Calculated properties

Q: What does DFT-r2SCAN give for a configurationally random alloy of CuGa0.875Al0.125S2 (space group I-42d, tetragonal)?
A: The ⟨d_NN(Al–S)⟩ is 2.27 angstrom and the ⟨d_NN(Ga–S)⟩ is 2.29 angstrom.

Q: What does r2SCAN with HSE06 band edges give for Tm on Y's site in Y2S3 (space group Pnma) (site 4c at 0.01 0.25 0.19, in the growth that favours it most)?
A: The defect formation energy of the +2 charge state for E_F at the valence band edge is 0.45 eV, the defect formation energy of the +1 charge state for E_F at the valence band edge is 0.09 eV and the defect formation energy of the 0 charge state for E_F at the valence band edge is 0.12 eV.

Task: estimate the r2SCAN with HSE06 band edges result for a V_{Te} center in Cu2 Mg1 Se3 Si1 Te1 (space group Cm, monoclinic) (at the defect's most favorable μ limit) (remark: further charges may be stable).
Answer: defect formation energy of the +2 charge state for E_F at the valence band edge 1.63 eV, defect formation energy of the +1 charge state for E_F at the valence band edge 1.80 eV and defect formation energy of the 0 charge state for E_F at the valence band edge 2.22 eV

Task: estimate the DFT-HSE06 result for F on O's site next to a vacancy of O in alpha-Al2O3 (space group R-3c).
Answer: acceptor level (0/−1) above E_v 7.07 eV and acceptor level (0/−1) below E_c 1.04 eV

Task: estimate the DFT-r2SCAN result for diffusion of interstitial Mo in rhombohedral lithium tantalate (q = +6) (remark: In r2SCAN the search met a form with two or more host atoms on other elements' sites, 2.7 eV under the path's top; The lowest form's or the saddle's largest moves, in the smaller cell and then in HSE06, add up to over 0.8 Å, so HSE06's value is less sure).
Answer: migration barrier in the (0 0 1) plane 4.26 eV and upper limit on E_mig for 3D diffusion 4.77 eV

Task: estimate the r2SCAN with HSE06 band edges result for a Co_{Zr} center in orthorhombic zirconium tungsten phosphate (remark: further charges may be stable).
Answer: number of unpaired electrons (q = +1) 4, number of unpaired electrons (q = 0) 5, number of unpaired electrons (q = -1) 4 and number of unpaired electrons (q = -2) 3

Task: estimate the r2SCAN with HSE06 band edges result for a Vac_{Ca} center in Ca1 O8 V2 Zr1 (space group I-4m2, tetragonal) (remark: further charges may be stable).
Answer: number of unpaired electrons (q = +4) 0.00, number of unpaired electrons (q = +3) 1, number of unpaired electrons (q = 0) 0.00 and number of unpaired electrons (q = -2) 0.00

Task: estimate the DFT-r2SCAN result for the (102) barium copper sulfur fluoride surface (space group P4/nmm, tetragonal) (top layer CuF, then Ba).
Answer: surface energy per unit area 0.47 J/m2